Simulation summary

Q: What does DFT (PBEsol) give for neutral antisite phosphorus on the ruthenium sublattice (P_Ru) in filled skutterudite PrRu4P12 (34-atom simulation cell)?
A: The average outward displacement of the defect's nearest neighbors is 0.085 angstrom and the displacement d_max of the most displaced host atom is 0.141 angstrom.

Task: estimate the r2SCAN meta-GGA result for a neutral aluminum vacancy (V_Al) in zinc-blende aluminium arsenide [F-43m] (54-atom simulation cell).
Answer: average outward displacement of the defect's nearest neighbors -0.041 angstrom and displacement d_max of the most displaced host atom 0.041 angstrom

Task: estimate the r2SCAN meta-GGA result for neutral antisite rhodium on the scandium sublattice (Rh_Sc) in cubic ScRh3C [Pm-3m] (35-atom simulation cell).
Answer: average outward displacement of the defect's nearest neighbors 0.068 angstrom and displacement d_max of the most displaced host atom 0.080 angstrom

Task: estimate the r2SCAN meta-GGA result for a neutral Ga-on-As antisite in GaAlPAs [Pmm2] (32-atom cell).
Answer: average outward displacement of the defect's nearest neighbors 0.018 angstrom and displacement d_max of the most displaced host atom 0.194 angstrom

Task: estimate the r²SCAN+D3(BJ) result for a neutral chlorine vacancy (V_Cl) (site 2 of 8) in orthorhombic W6PCl17 [Imm2] (24-atom simulation cell).
Answer: average outward displacement of the defect's nearest neighbors 0.074 angstrom and displacement d_max of the most displaced host atom 0.175 angstrom

Q: What does DFT (PBEsol) give for neutral antisite hafnium on the zinc sublattice (Hf_Zn) (site 1 of 4) in trigonal HfTi3Zn8 [P3m1] (36-atom simulation cell)?
A: The average outward displacement of the defect's nearest neighbors is 0.115 angstrom and the displacement d_max of the most displaced host atom is 0.150 angstrom.

Q: What does r2SCAN meta-GGA give for a neutral palladium vacancy (V_Pd) (next to 2 Ge and 9 Pd) in orthorhombic Pd4Ge [Cmmm] (30-atom simulation cell)?
A: The average outward displacement of the defect's nearest neighbors is -0.030 angstrom and the displacement d_max of the most displaced host atom is 0.050 angstrom.

Q: What does r2SCAN meta-GGA give for a neutral Ru vacancy (site 1 of 3) in Y4Ru3Rh [P4/mmm] (32-atom cell)?
A: The average outward displacement of the defect's nearest neighbors is -0.002 angstrom and the displacement d_max of the most displaced host atom is 0.016 angstrom.

Task: estimate the r2SCAN meta-GGA result for a neutral strontium vacancy (V_Sr) (16-fold site) in monoclinic Sr3Pd7Al2 [C2/m] (36-atom simulation cell).
Answer: average outward displacement of the defect's nearest neighbors -0.069 angstrom and displacement d_max of the most displaced host atom 0.798 angstrom

Task: estimate the r2SCAN meta-GGA result for a neutral Be vacancy (site 2 of 4) in Be4CdZn3Te8 [P3m1] (48-atom cell).
Answer: average outward displacement of the defect's nearest neighbors 0.068 angstrom and displacement d_max of the most displaced host atom 0.200 angstrom

Q: What does r2SCAN meta-GGA give for neutral antisite silver on the platinum sublattice (Ag_Pt) (site 3 of 4) in tetragonal V2Pt9Ag [P4/mmm] (24-atom simulation cell)?
A: The average outward displacement of the defect's nearest neighbors is 0.012 angstrom and the displacement d_max of the most displaced host atom is 0.040 angstrom.

Task: estimate the DFT (PBEsol) result for a neutral silicon vacancy (V_Si) (8-fold site) in monoclinic TiCo6Si5 [P2/m] (48-atom simulation cell).
Answer: average outward displacement of the defect's nearest neighbors 0.039 angstrom and displacement d_max of the most displaced host atom 0.091 angstrom

Q: What does r2SCAN meta-GGA give for a neutral nickel vacancy (V_Ni) in tetragonal Ni2AlO4 [I4_1/amd] (28-atom simulation cell)?
A: The average outward displacement of the defect's nearest neighbors is 0.097 angstrom and the displacement d_max of the most displaced host atom is 0.177 angstrom.

Task: estimate the r2SCAN meta-GGA result for neutral antisite gallium on the phosphorus sublattice (Ga_P) (site 2 of 4) in triclinic Ga3AlN2P2 [P1] (32-atom simulation cell).
Answer: average outward displacement of the defect's nearest neighbors 0.053 angstrom and displacement d_max of the most displaced host atom 0.164 angstrom

Task: estimate the r2SCAN meta-GGA result for neutral antisite cobalt on the silicon sublattice (Co_Si) (site 1 of 5) in monoclinic CoNi4Si10 [C2/m] (45-atom simulation cell).
Answer: average outward displacement of the defect's nearest neighbors 0.165 angstrom and displacement d_max of the most displaced host atom 0.199 angstrom

Q: What does r2SCAN meta-GGA give for a neutral palladium vacancy (V_Pd) (4-fold site) in triclinic Pd5S2 [P-1] (28-atom simulation cell)?
A: The average outward displacement of the defect's nearest neighbors is 0.015 angstrom and the displacement d_max of the most displaced host atom is 0.222 angstrom.

Q: What does r2SCAN meta-GGA give for a neutral In vacancy (12-fold site) in YbCoIn5 [P4/mmm] (28-atom cell)?
A: The average outward displacement of the defect's nearest neighbors is -0.042 angstrom and the displacement d_max of the most displaced host atom is 0.068 angstrom.

Q: What does r2SCAN meta-GGA give for neutral antisite boron on the iron sublattice (B_Fe) (site 1 of 3) in hexagonal Fe7B3 [P6_3mc] (40-atom simulation cell)?
A: The average outward displacement of the defect's nearest neighbors is -0.115 angstrom and the displacement d_max of the most displaced host atom is 0.210 angstrom.

Q: What does r2SCAN meta-GGA give for a neutral Pt-on-Co antisite in FeCo2PtNi4 [P4mm] (32-atom cell)?
A: The average outward displacement of the defect's nearest neighbors is 0.049 angstrom and the displacement d_max of the most displaced host atom is 0.066 angstrom.

Task: estimate the r2SCAN meta-GGA result for a neutral copper vacancy (V_Cu) in monoclinic Sc3Cu4Si4 [C2/m] (33-atom simulation cell).
Answer: average outward displacement of the defect's nearest neighbors -0.048 angstrom and displacement d_max of the most displaced host atom 0.112 angstrom

Q: What does r2SCAN meta-GGA give for a neutral lanthanum vacancy (V_La) (next to 1 Ni and 6 Pt) in orthorhombic La4Pt3Ni [Pmm2] (32-atom simulation cell)?
A: The average outward displacement of the defect's nearest neighbors is 0.133 angstrom and the displacement d_max of the most displaced host atom is 0.419 angstrom.

Task: estimate the r2SCAN meta-GGA result for a neutral aluminum vacancy (V_Al) (site 1 of 4) in rhombohedral Ni2CuAl4 [R3m] (28-atom simulation cell).
Answer: average outward displacement of the defect's nearest neighbors 0.001 angstrom and displacement d_max of the most displaced host atom 0.042 angstrom

Q: What does r2SCAN meta-GGA give for a neutral chromium vacancy (V_Cr) in orthorhombic ferrous chromite (FeCr2O4) [Cmcm] (42-atom simulation cell)?
A: The average outward displacement of the defect's nearest neighbors is 0.165 angstrom and the displacement d_max of the most displaced host atom is 0.443 angstrom.

Q: What does r2SCAN meta-GGA give for a neutral iridium vacancy (V_Ir) in tetragonal Zr2Ir [I4/mcm] (24-atom simulation cell)?
A: The average outward displacement of the defect's nearest neighbors is -0.014 angstrom and the displacement d_max of the most displaced host atom is 0.060 angstrom.

Q: What does r2SCAN meta-GGA give for a neutral sodium vacancy (V_Na) (6-fold site) in trigonal CsNa2Bi [P-3m1] (32-atom simulation cell)?
A: The average outward displacement of the defect's nearest neighbors is -0.225 angstrom and the displacement d_max of the most displaced host atom is 0.570 angstrom.

Task: estimate the r2SCAN meta-GGA result for a neutral palladium vacancy (V_Pd) in tetragonal CaPtPdGa2 [I-4m2] (25-atom simulation cell).
Answer: average outward displacement of the defect's nearest neighbors -0.356 angstrom and displacement d_max of the most displaced host atom 0.364 angstrom

Task: estimate the r2SCAN meta-GGA result for a neutral gallium vacancy (V_Ga) (site 7 of 7) in monoclinic Ga7P3AsSb3 [Cm] (42-atom simulation cell).
Answer: average outward displacement of the defect's nearest neighbors -0.507 angstrom and displacement d_max of the most displaced host atom 2.125 angstrom

Task: estimate the r2SCAN meta-GGA result for neutral antisite tin on the selenium sublattice (Sn_Se) in tetragonal LaSnSe [I4/mmm] (30-atom simulation cell).
Answer: average outward displacement of the defect's nearest neighbors 0.188 angstrom and displacement d_max of the most displaced host atom 0.316 angstrom

Q: What does r2SCAN meta-GGA give for a neutral molybdenum vacancy (V_Mo) in hexagonal MoPt3Ni3 [P6_3/m] (28-atom simulation cell)?
A: The average outward displacement of the defect's nearest neighbors is 0.004 angstrom and the displacement d_max of the most displaced host atom is 0.042 angstrom.

Task: estimate the r2SCAN meta-GGA result for a neutral Zn vacancy in Sc3Cu2Zn [P-3m1] (36-atom cell).
Answer: average outward displacement of the defect's nearest neighbors 0.024 angstrom and displacement d_max of the most displaced host atom 0.182 angstrom

Task: estimate the r2SCAN meta-GGA result for a neutral niobium vacancy (V_Nb) (next to 8 Nb) in tetragonal TiTa2Nb5 [I4/mmm] (32-atom simulation cell).
Answer: average outward displacement of the defect's nearest neighbors -0.109 angstrom and displacement d_max of the most displaced host atom 0.109 angstrom

Q: What does r2SCAN meta-GGA give for a neutral indium vacancy (V_In) (site 3 of 6) in trigonal In3PAs2 [P3m1] (48-atom simulation cell)?
A: The average outward displacement of the defect's nearest neighbors is -0.258 angstrom and the displacement d_max of the most displaced host atom is 0.310 angstrom.